DFT results

compound & symmetry & system & method & remark & result \\
\hline
aqueous conversion of [Ni(OH)3(H2O)3] (octahedral, doublet) to [Ni(OH)3(H2O)2] (trigonal bipyramidal, quartet) & - & mass-balanced with liquid-phase water & LC-ωPBE-D3(BJ)/SMD//B3LYP-D4 with no outer waters & not checked against measurements & standard Gibbs energy change (ΔG°, 25 °C) 1.0 kJ mol⁻¹ \\
tantalum nitride (TaN) & P-6m2 & C bound to the N vacancy, C coordinated by 6 Ta, vacancy formation energy included, C from CH4 releasing H2, removed N referenced to elemental N & r²SCAN+rVV10 on rescaled r²SCAN geometries & not checked against measurements & solution energy E_sol excluding zero-point energy 2.86 eV; zero-point-corrected dissolution energy (zero-point term from r²SCAN) 2.31 eV \\
Al-for-Ru substitution at the CSL interface of RuAl(110) and 3C-SiC(111) (Si-terminated) & - & one antisite atom per 1.64 nm², 13:20 coincidence of surface cells, 16.1° rotation, SiC strained by 0.8% and -1.3% & r2SCAN & not checked against measurements; an idealized interface, with no sites tried inside the SiC; the host has moments that may be an artifact; includes a transfer of charge that parted faces wouldn't have & free-surface segregation energy from a substitutional site in bulk RuAl (negative if bound) (antisite atom on the SiC fracture surface) 0.16 eV \\
Al substituting for Si at the coincidence interface of Si-terminated CoSi2(111) with Ti(0001) & - & one solute atom per 0.86 nm², matched at 7:12 surface cells, rotated by 10.9°, Ti strained by -2.2% and -2.2% & r2SCAN & not checked against measurements; an idealized interface, with no sites tried inside the Ti; the partner has distorted; the fracture surfaces are metastable; the host has moments that may be an artifact; the interface was relaxed in a higher electronic state; the conductor would break within itself first & free-surface segregation energy from a substitutional site in bulk CoSi2 (negative if bound), solute on the CoSi2 fracture surface -0.05 eV \\
α-Al2O3 & R-3c & H–vacancy complex (H_{i}–V_{Al}), lowest-energy configuration for each charge state & HSE06 & the spin is unsure; the supercell may bias an open shell's anisotropy; not checked against measurements & slope of the defect formation energy versus biaxial strain in the (001) plane (tensile positive) for charge state 0 -48 meV/%; strain sensitivity of the defect formation energy under [100] uniaxial tensile stress, signed minimum over orientations (q = 0) -26 meV/%; rate of change of the formation energy with uniaxial-stress tensile strain along [100], q = 0, highest value over orientations 0 meV/% \\
reaction HF + Si(OH)(PH2)(SiH3)2 → SiF(OH)(PH2)(SiH3) + SiH4 in aqueous solution & - & 1 mol dm⁻³ in pure water, undissociated forms, no explicit solvent & PBE0-D3(BJ)/SMD//B3LYP-D4 & checked against only a few measurements; the continuum hydrates HF too weakly & reaction Gibbs energy ΔrG at 25 °C -117.3 kJ mol⁻¹ \\
gas-phase oxidative addition Ru(chd)(CO)2 + H2O → RuH(chd)(OH)(CO)2 & - & chd: 1,3-cyclohexadiene & transition-state theory with Eckart tunneling on ωB97M-V//ωB97X-D3(BJ) & this method missed its lab check on rates; part of the path wasn't followed, so the barrier may be higher; may be far slower at low pressure & log10 per-collision reaction probability (HPL, 100 °C) -18.2; log10 per-collision reaction probability (HPL, 200 °C) -15.3; log10 per-collision reaction probability (HPL, 300 °C) -13.4; log10 per-collision reaction probability (HPL, 400 °C) -12.1 \\
antifluorite Ir2P & - & - & PBEsol & not checked against measurements; the phonons aren't converged; the lattice has imaginary phonons at 295 K in one or more functionals & λ 0.262; transport e-ph coupling strength λtr 0.228; logarithmically averaged phonon energy ħω_log 13.5 meV \\
HfO2:(Al,Ta) in the polar Pca2₁ phase, on 3.12% and 3.12% of cation sites respectively & - & stress-free, one Hf30AlTaO64 SQS, monodomain, 1 = long axis, 3 = polarization direction with fluorite as the nonpolar reference & LDA & not checked against measurements & piezoelectric stress constant e33 -1.53 C m⁻²; piezoelectric stress constant e31 -1.55 C m⁻²; piezoelectric stress constant e32 -1.45 C m⁻²; piezoelectric stress constant e15 -0.23 C m⁻²; piezoelectric stress constant e24 0.71 C m⁻² \\
lone Cu adatom on the Ge-alloyed W(110) surface, with Ge in 25% of top-layer sites & - & - & transition-state theory on RPBE with r²SCAN+rVV10's prefactor & not checked against measurements; the added element's arrangement is assumed & single-path hopping rate in the most favourable direction at 25 °C 260 s⁻¹; single-path hopping rate in the most favourable direction at 100 °C 25000 s⁻¹; single-path hopping rate in the most favourable direction at 250 °C 4.5e+06 s⁻¹; single-path hopping rate in the most favourable direction at 400 °C 8e+07 s⁻¹ \\
gaseous WCp(NO) & - & name: (cyclopentadienyl)(nitrosyl)tungsten & ωB97M-V without VV10//ωB97X-D3(BJ) & a ground state's spin is unsure; spin-contaminated & permanent electric dipole moment 5.08 D \\
gallium nitride (GaN) & P63mc & oxygen on the nitrogen sublattice at a threading edge dislocation with b = 1/3⟨11-20⟩, Burgers vector 1/3⟨11-20⟩, line along [0001], glide plane (1-100), core structure: 5/7 ring, one defect per 10.4 Å of line & r2SCAN & not checked against measurements & Fermi level above the bulk VBM at which the defect at the core changes between charge states 0 and -1 1.69 eV \\